With r²SCAN, we obtain for Ir5Mg (No. 155) a volume-specific absorption cross-section σ_abs/V of a small sphere in H₂O (400–700 nm) of 8.9 μm²/μm³ and a volume-specific absorption cross-section σ_abs/V of a small sphere in H₂O (700–1350 nm) of 3.0 μm²/μm³.

With r²SCAN, we obtain for SrPd2In2 (P4/nmm) a volume-specific absorption cross-section σ_abs/V of a small sphere in H₂O (400–700 nm) of 37 μm²/μm³ and a volume-specific absorption cross-section σ_abs/V of a small sphere in H₂O (700–1350 nm) of 3.9 μm²/μm³.

Calculations on ordered PtSn0.5Si0.5 (No. 59) with r²SCAN yield a volume-specific absorption cross-section σ_abs/V of a small sphere in H₂O (400–700 nm) of 16 μm²/μm³ and a volume-specific absorption cross-section σ_abs/V of a small sphere in H₂O (700–1350 nm) of 6.9 μm²/μm³.

With r²SCAN, we obtain for InPdSr (No. 12) a volume-specific absorption cross-section σ_abs/V of a small sphere in H₂O (400–700 nm) of 32 μm²/μm³ and a volume-specific absorption cross-section σ_abs/V of a small sphere in H₂O (700–1350 nm) of 4.6 μm²/μm³.

Calculations on AgVZr2 (No. 123) with r²SCAN yield a volume-specific absorption cross-section σ_abs/V of a small sphere in H₂O (400–700 nm) of 13 μm²/μm³ and a volume-specific absorption cross-section σ_abs/V of a small sphere in H₂O (700–1350 nm) of 5.3 μm²/μm³.

Calculations on In2AuCa6 (No. 136) with r²SCAN yield a volume-specific absorption cross-section σ_abs/V of a small sphere in H₂O (400–700 nm) of 39 μm²/μm³ and a volume-specific absorption cross-section σ_abs/V of a small sphere in H₂O (700–1350 nm) of 4.5 μm²/μm³.

Calculations on CuAl (P213) with r²SCAN yield a volume-specific absorption cross-section σ_abs/V of a small sphere in H₂O (400–700 nm) of 7.1 μm²/μm³ and a volume-specific absorption cross-section σ_abs/V of a small sphere in H₂O (700–1350 nm) of 2.0 μm²/μm³.

With r2SCAN+U, we obtain for BaW16O42(P2O7)2 (C2/m) a volume-specific absorption cross-section σ_abs/V of a small sphere in H₂O (400–700 nm) of 2.6 μm²/μm³ and a volume-specific absorption cross-section σ_abs/V of a small sphere in H₂O (700–1350 nm) of 31 μm²/μm³.

Calculations on BeVH (No. 63) with r²SCAN yield a volume-specific absorption cross-section σ_abs/V of a small sphere in H₂O (400–700 nm) of 15 μm²/μm³ and a volume-specific absorption cross-section σ_abs/V of a small sphere in H₂O (700–1350 nm) of 4.3 μm²/μm³.

With r²SCAN, we obtain for Mn5MoTa6 (No. 65) a volume-specific absorption cross-section σ_abs/V of a small sphere in H₂O (400–700 nm) of 7.1 μm²/μm³ and a volume-specific absorption cross-section σ_abs/V of a small sphere in H₂O (700–1350 nm) of 2.8 μm²/μm³.

With r²SCAN, we obtain for Cu9Mg2La (No. 194) a volume-specific absorption cross-section σ_abs/V of a small sphere in H₂O (400–700 nm) of 22 μm²/μm³ and a volume-specific absorption cross-section σ_abs/V of a small sphere in H₂O (700–1350 nm) of 2.7 μm²/μm³.

With r²SCAN, we obtain for SnAu2U (No. 139) a volume-specific absorption cross-section σ_abs/V of a small sphere in H₂O (400–700 nm) of 19 μm²/μm³ and a volume-specific absorption cross-section σ_abs/V of a small sphere in H₂O (700–1350 nm) of 3.3 μm²/μm³.

With r²SCAN, we obtain for RuMoVTa (No. 99) a volume-specific absorption cross-section σ_abs/V of a small sphere in H₂O (400–700 nm) of 9.2 μm²/μm³ and a volume-specific absorption cross-section σ_abs/V of a small sphere in H₂O (700–1350 nm) of 2.4 μm²/μm³.

With r²SCAN, we obtain for TiGeSi (No. 43) a volume-specific absorption cross-section σ_abs/V of a small sphere in H₂O (400–700 nm) of 10 μm²/μm³ and a volume-specific absorption cross-section σ_abs/V of a small sphere in H₂O (700–1350 nm) of 5.3 μm²/μm³.

With r²SCAN, we obtain for Zn2RhBa (No. 166) a volume-specific absorption cross-section σ_abs/V of a small sphere in H₂O (400–700 nm) of 22 μm²/μm³ and a volume-specific absorption cross-section σ_abs/V of a small sphere in H₂O (700–1350 nm) of 5.5 μm²/μm³.

With r²SCAN, we obtain for Zn8Au3 (No. 12) a volume-specific absorption cross-section σ_abs/V of a small sphere in H₂O (400–700 nm) of 10 μm²/μm³ and a volume-specific absorption cross-section σ_abs/V of a small sphere in H₂O (700–1350 nm) of 2.2 μm²/μm³.